DFT results

YB₂C₄ (space group Cmcm) by PBEsol => shear modulus 88 GPa, E 225 GPa
CaAg(010) (Cmcm)/AlGaN₂(110) (Pmc2₁) [wurtzite (10-10)] by r2SCAN+rVV10 => closest atomic contact across the interface 2.36 Å, interface dipole -1.32 eV